Q: What does DFT-LDA give for P_Se in ZnSe (P42/mnm, no. 136) (1 in 16) (remark: doubtful: it includes the strain energy of another functional's geometry)?
A: The substitution energy is 1.90 eV.

Q: What does MS0 give for B_O in Zr3O (R-3c, no. 167) (1 in 8) (remark: doubtful: it includes the strain energy of another functional's geometry)?
A: The substitution energy is 5.49 eV.

Q: What does DFT (PBEsol) give for Ru_Os in OsPuB4 (Cmmm, no. 65) (1 in 4) (remark: not the ground state)?
A: The substitution energy is -0.28 eV.

Task: estimate the r²SCAN+D3(BJ) result for Cs_Rb in LiRbTe (P4/nmm, no. 129) (1 in 16).
Answer: substitution energy 0.04 eV

Q: What does DFT (PBEsol) give for Zn_Mn in quadruple perovskite Al4Mn3YO12 (1 in 6) (remark: not the ground state)?
A: The substitution energy is 1.86 eV.

Q: What does DFT-LDA give for Pd_Cu (site 2 of 5) in Cu5Ag4 (Cm, no. 8) (1 in 20) (remark: doubtful: it includes the strain energy of another functional's geometry)?
A: The substitution energy is -0.35 eV.

Q: What does DFT (PBEsol) give for Al substituting for Co in Fe6CoGe (P4/mmm) (1 in 4)?
A: The substitution energy is -0.91 eV.

Q: What does PET-OMat-S (machine-learned potential) give for Se substituting for Br in Rb2CuAuCl2Br4 (I4/mmm) (1 in 12)?
A: The substitution energy is 1.64 eV.

Task: estimate the SevenNet-0+D3(BJ) (machine-learned potential) result for Te substituting for Sb (site 2 of 2) in SbS2 (C2/m) (1 in 12).
Answer: substitution energy 0.95 eV

Task: estimate the SevenNet-l3i5 (machine-learned potential) result for Rh substituting for Ge in GeBi2Te4 (R-3m) (1 in 4) (remark: doubtful: it includes the strain energy of another functional's geometry).
Answer: substitution energy -0.21 eV

Task: estimate the r²SCAN+D3(BJ)-ATM result for Cl_Te in SnGa4Sb2Te (I-42m, no. 121) (1 in 4) (remark: doubtful).
Answer: substitution energy 0.59 eV

Task: estimate the r2SCAN meta-GGA result for Si_P in Al2GaPSb2 (Cm, no. 8) (1 in 6).
Answer: substitution energy 1.94 eV

Q: What does r²SCAN+rVV10 give for Cr_Au in A15 AuTa3 (1 in 8)?
A: The substitution energy is -0.20 eV.

Q: What does r²SCAN+rVV10 give for Al_S (site 2 of 3) in TiS3 (P21/m, no. 11) (1 in 24) (remark: doubtful: it includes the strain energy of another functional's geometry)?
A: The substitution energy is 0.61 eV.

Q: What does DFT (PBEsol) give for Lu_Pd in pyrite-type PdSe2 (1 in 8) (remark: doubtful)?
A: The substitution energy is -1.94 eV.

Q: What does r2SCAN meta-GGA give for Ni_Fe in Pt2FeTa (P4/mmm, no. 123) (1 in 8) (remark: doubtful: it includes the strain energy of another functional's geometry)?
A: The substitution energy is -0.24 eV.

Q: What does r2SCAN meta-GGA give for Pb_Na (next to 3 As, 1 Li and 2 Na) in ordered CsNa1.5Li0.5As (Pm, no. 6) (1 in 12)?
A: The substitution energy is 0.85 eV.

Task: estimate the MACE-MPA-0 (machine-learned potential) result for La_Sc in Ga3RhSc3Si2 (P31m, no. 157) (1 in 9).
Answer: substitution energy 0.59 eV

Task: estimate the HSE06 hybrid DFT result for vanadium at the tantalum position in SnTa3 (Pm-3n, no. 223) (1 in 24).
Answer: substitution energy 0.13 eV

Task: estimate the r2SCAN meta-GGA result for La_Y in Ga3Cu4PtY2 (P-4m2, no. 115) (1 in 8) (remark: doubtful: the cells may differ in a second way, such as a distortion that only some of them made, so their differences needn't come from the stated change).
Answer: substitution energy 0.15 eV

Task: estimate the DFT (PBEsol) result for S_O (next to 2 Sc and 1 W) in BiWSc2O8 (Cmmm, no. 65) (1 in 16).
Answer: substitution energy 3.68 eV

Task: estimate the PET-OMat-S (machine-learned potential) result for As_Ge in Co2Mg2Ge (C2/m, no. 12) (1 in 6).
Answer: substitution energy -0.08 eV

Q: What does mBEEF give for Pb_Al (14-fold site) in Al8Cr4La (C2/m, no. 12) (1 in 16) (remark: doubtful: it includes the strain energy of another functional's geometry)?
A: The substitution energy is -0.96 eV.

Task: estimate the HSE06 hybrid DFT result for N_S in ZnSc4S2 (P21/m, no. 11) (1 in 8) (remark: doubtful: it includes the strain energy of another functional's geometry).
Answer: substitution energy 0.38 eV